Simulation summary

(110) slab in vacuum with 4 cation layers cleaved from bulk α-PbO$_2$-type TiO$_2$ (space group Pbcn), indexed in a 4.5 × 5.5 × 4.9 Å basis, double-sided H$_2$O adsorption, 2 per side per 35 Å² cell / one-shot HSE06 on r2SCAN+rVV10 orbitals and geometries (remark: the same calculation in r2SCAN+rVV10 missed its lab check) / surface energy (mean of both faces, relative to the crystal and free H2O at 0 K) -0.1 J/m² / energy change from the bare film (per H2O taken up, negative if favorable) -1.205 eV
cubic Ni in Fm$\bar{3}$m, cubic, (243) facet, vicinal to (111), no surface reconstruction / DFT (PBEsol) (remark: not checked against measurements) / surface energy 2.6 J/m² [expt.: Ni (Fm-3m): mean surface energy 2.28 J/m²]
cubic TiN in Fm$\bar{3}$m, cubic, (335) facet, unreconstructed Ti-ended (111) vicinal, 2nd-lowest-energy edge termination (PBEsol, midway μ), minimum coordination 3 on Ti, off-stoichiometry of +0.33 N per step period relative to bulk and terraces / RPBE on rescaled PBEsol geometries (remark: not checked against measurements) / surface energy (chemical potentials midway between the pure elements' limits) 2.8 J/m²
freestanding ZrO$_2$ membrane with (211) faces and 5 cation layers, derived from the antipolar orthorhombic Pbca polymorph, clean surfaces, biaxial strain ε = -3%, indices of the 10.1 × 5.3 × 5.1 Å bulk cell / PBEsol on r2SCAN+rVV10 geometries (remark: not checked against measurements) / surface energy (mean of both faces, relative to the equally strained crystal) 1.0 J/m² / energy relative to the bulk monoclinic (P21/c) phase without strain 378.1 meV per cation / energy of the equally strained crystal that it was cut from relative to the bulk monoclinic (P21/c) phase without strain 106.9 meV per cation / magnitude of the difference between its faces' vacuum levels 0.00 eV